formula; symmetry; system; functional; result
SrCaTi2O6; I-42m; -; r2SCAN meta-GGA; "a 5.443 angstrom; c-axis lattice parameter 7.842 angstrom"
Pt2In3; P-3m1; Al substituting for Pt, 1 in 12; r2SCAN meta-GGA; "a 4.605 angstrom; c-axis lattice parameter 5.545 angstrom; average bond length at the dopant site (11 nearest neighbors) 2.905 angstrom; relative change in volume per atom 1.220 %"
Pd2BiTe3; P-3m1; -; r2SCAN meta-GGA; "a 8.167 angstrom; c-axis lattice parameter 5.326 angstrom"
Ca5Li; P-1; -; r2SCAN meta-GGA; "a 4.063 angstrom; unit-cell edge length b 7.000 angstrom; c-axis lattice parameter 9.366 angstrom; mass density 1.441 g/cm³; nearest-neighbor distance averaged over all atoms 3.525 angstrom; average nearest-neighbor distance around Li (CN = 8) 3.498 angstrom"